First-principles data

ordered In0.4Ga0.6Sb in #8, neutral Sb vacancy (site 1 of 5), 30-atom cell by r2SCAN => density of states within about 0.4 eV of the Fermi level 0.151 states/eV per atom